Simulation summary

Compound & Space group & Theory & Result & measured \\
\hline
LaRhPb & P-62m & GGA-PBE & crystal density 10.18 g/cm^3; ΔE vs. competing phases -60 meV per atom; cohesive energy 4.96 eV atom⁻¹; N(E$_{F}$) 1.08 per eV per atom & - \\
Zr2TiO3 & P-62m & r²SCAN & net magnetization 0.00 μ_B/atom & - \\
PbF$_{2}$ & P6$_{3}$mc & r2SCANh & calculated minimum vertical gap between the valence and conduction bands 5.73 eV; crystal density 8.11 g/cm^3; ΔE vs. competing phases 50 meV per atom & PbF2 (CaF2 type, Fm-3m): band gap 5.0 eV (approximate); PbF2 (phase not stated): density 8.45 g/cm³ \\
Rb$_{2}$NaTmCl$_{6}$ & Fm-3m & r2SCAN+rVV10 & crystal density 3.34 g/cm^3; ΔE vs. competing phases -9 meV per atom & - \\
Li$_{2}$MgS$_{2}$ & P4$_{2}$/nmc & HSE & net magnetization 0.00 μ_B/atom & - \\
Mn3FeC2 & Pm & r²SCAN & formation energy from the elements -0.01 eV atom⁻¹ & - \\
LaBN$_{2}$ & R-3c & r2SCAN+rVV10 & net magnetization 0.00 μ_B/atom & - \\
Co$_{3}$W$_{4}$N$_{8}$ & P6$_{3}$/mmc & r²SCAN & crystal density 11.35 g/cm^3; ΔE vs. competing phases 55 meV per atom; cohesive energy 5.95 eV atom⁻¹; N(E$_{F}$) 0.38 per eV per atom & - \\